{"compound": "unsupported 6-cation-layer (100) slab cleaved from ferroelectric o-Hf₀.₅Zr₀.₅O₂ (Pca21)", "system": "polar axis c, Hf and Zr in alternate planes, 1×2 cell, bare, doped with 2 La for Hf and 1 O vacancy per 51 Å² cell, dopants in the outermost cation layer at the face with the lower vacuum level before doping", "method": "r2SCAN+rVV10", "remark": "not checked against measurements; the doped film is only metastable", "mean effective coordination number of La": 5.05, "mean bond length of La [Å]": 2.379, "mean Bader charge of La [e]": 2.13, "shortest distance from La to La [Å]": 4.29, "shortest distance from La to O vacancy [Å]": 2.07, "mean change in the bond vectors far from the dopants [Å]": 0.04}
{"compound": "a free-standing (001) film of 6 cation layers cut from polar orthorhombic (Pca21) HfO2", "system": "polar axis c, 1×2 cell, with 2 × (OH⁻ added on the positive face and H⁺ added on the negative face), doped with 2 La for Hf and 1 O vacancy per 52 Å² cell, dopants in the middle layers", "method": "r2SCAN+rVV10", "remark": "not checked against measurements; the doped film is only metastable", "mean effective coordination number of La": 6.0, "mean bond length of La [Å]": 2.373, "mean Bader charge of La [e]": 2.12, "shortest distance from La to La [Å]": 3.55, "shortest distance from La to O vacancy [Å]": 1.79, "mean change in the bond vectors far from the dopants [Å]": 0.16}